Calculations on tetragonal CdCu2GeSe4 (-3% (100) biaxial strain) with PET-OMat-S+D3(BJ) (machine-learned potential) yield a volume of 22.4 Å^3/atom.
Calculations on Te2PtS6 (C2/m, no. 12) (+1.5% strain along the [010] axis, no transverse cell relaxation) with rev-vdW-DF2 yield a calculated Eg (direct) of 0.593 eV.
Calculations on Pt2ZrSe6 (C2/m, no. 12) (-1.2% (001) biaxial strain) with HSE06+D3 yield a first-shell Pt bond distance (max.) of 2.568 Å.
With BLYP, we obtain for Pb2CaTe3 (Immm, no. 71) (-1% axial strain in the [010] direction) a hole effective mass (harmonic mean over directions) of 0.178 m_0.